Y₃Ca₂Si₃O₁₃ (space group No. 176) by r²SCAN shifted to the HSE06 gap => refractive index at 589 nm (E ⊥ c) 1.90, refractive index along the c axis at 589 nm 1.80
K₂PbC₂O₆ (space group No. 166) by r²SCAN shifted to the HSE06 gap with spin–orbit coupling => refractive index at 589 nm (E ⊥ c) 1.83, refractive index along the c axis at 589 nm 1.66